Calculated properties

Calculations on Hf₃Sn₂GeSi₂O₁₆ (space group Pmm2) with PBEsol yield a crystal density of 7.411 g cm⁻³, a mean NN distance of 1.888 Å, a length of lattice vector a of 6.523 Å, a b-axis length of 6.534 Å, a c of 6.086 Å and an average distance d_avg from Ge to the 6 nearest atoms of 1.950 Å.